DFT results

Q: What does HSE06 with spin–orbit coupling give for B20 PtAl?
A: The intrinsic Seebeck coefficient at 300 K is 17 μV/K, the intrinsic Seebeck coefficient at 600 K is 30 μV/K and the intrinsic Seebeck coefficient at 900 K is 38 μV/K.

Q: What does r2SCAN give for RbC3O3 [C2/m]?
A: The static dielectric constant κ is 8.1.

Q: What does r2SCAN give for Cu₃MoS₄ [P4̄3m, #215] (at 600 K)?
A: The percentage ratio of third-order to harmonic forces under classical thermal sampling is 30, the percentage contribution of four-phonon processes to the scattering of heat-carrying phonons is 21 and the coherences' conductivity κC as a percentage of total lattice thermal conductivity is 9.

Task: estimate the r2SCAN result for SrAc₂H₄S₂ [I4/mmm, #139].
Answer: mean Sr on-site force constant 83 N/m, mean Ac on-site force constant 137 N/m, mean H on-site force constant 39 N/m and mean S on-site force constant 91 N/m